Calculated properties

Task: estimate the PBEsol result for Ga₂AlBP₄ (No. 38) (uniaxial [010] strain of -4.5%, laterally clamped) (remark: doubtful).
Answer: mean electronic relative permittivity 10.53 and long-wavelength refractive index (mean over directions) 3.245

Q: What does HLE16 give for strontium peroxide (No. 205)?
A: The mean electronic relative permittivity is 2.551, the long-wavelength refractive index (mean over directions) is 1.597 and the birefringence (extraordinary less ordinary index) is 0.000.